Formula; Space group; System; Theory; Result; measured
WAg₂Ni; No. 123; -; r2SCAN+rVV10; mean atomic volume 15.1 Å³ per atom; -
ordered Cs₁.₅Rb₀.₅Te; No. 115; -1.5% biaxial strain in the (001) plane; vdW-DF3-opt1; softest optical mode frequency at q = 0 (negative if unstable) 35.90 cm⁻¹; -
AgTaNbMo₃; No. 35; -; DFT-HSE06; mean atomic volume 16.5 Å³ per atom; -
CaInPd₂; No. 123; -; PET-OMAD-S (machine-learned potential); B0 92 GPa; -
SrMnRhP2; I-4m2; -; DFT (LDA); calculated E_gap 0.00 eV; -
La₂Pt₂SbP; No. 156; -; PET-OMat-S (machine-learned potential); "c44 31.45 GPa; ν_VRH 0.352; speed of sound (longitudinal, polycrystalline) 3.728 km s⁻¹; shear sound speed (polycrystalline) 1.780 km s⁻¹; θD from the mean sound velocity 207.8 K"; -
In₃GaAlP₅; No. 8; -; TM; calculated E_gap 1.41 eV; -
TlMnF₆; No. 148; -; DFT-r2SCAN; total magnetic moment per atom 0.50 μ_B/atom; -
Sr2Mn2OSe2F2; I4/mmm; -; DFT-PBEsol; softest optical mode frequency at q = 0 (negative if unstable) 50.96 cm⁻¹; -
SrCaI4; P2/m; +1% biaxial strain in the (100) plane; rVV10; mean atomic volume 42.9 Å³ per atom; -
ordered ZnS₀.₅Te₀.₅; No. 156; +2.4% biaxial strain in the (11-20) plane; PET-OMat-S (machine-learned potential); softest optical mode frequency at q = 0 (negative if unstable) 27.94 cm⁻¹; -
IrNiCu; No. 107; at 2.5 GPa; DFT-PBEsol; "average DOS within approximately ±0.2 eV of the Fermi level 1.290 states/eV per atom; average Fermi velocity 2.634 10⁵ m/s"; -
beta-LiAlO₂; -; -; optPBE-vdW; formation energy per atom -2.99 eV per atom; LiAlO2 (phase not stated): formation enthalpy -1188.7 kJ/mol (298 K)
beta-MoB; No. 63; +3.6% biaxial strain in the (100) plane; vdW-DF3-opt2; softest optical mode frequency at q = 0 (negative if unstable) 177.9 cm⁻¹; -
MgTlBiCl6; P312; +2.4% biaxial strain in the (11-20) plane; DFT (LDA); calculated E_gap 3.45 eV; -
AlSiP; No. 156; -1.5% biaxial strain in the (0001) plane; DFT-PBEsol; calculated minimum direct band gap 2.025 eV; -